{"formula": "tungsten at the Σ5 (310)[001] symmetric tilt grain boundary in fcc iridium", "case": "solute coverage of one atom per 0.94 nm²", "xc": "r2SCAN meta-GGA", "remark": "this method missed its lab check", "segregation energy from a substitutional site in bulk Ir (negative if bound) (most stable site) [eV]": -0.32}